Simulation summary

We ran DFT-HSE06 on the (0001) surface of SiSn in P-6m2 (21.1 Å film, hydrogen-capped) and found that its electron affinity (EA) is 3.97 eV.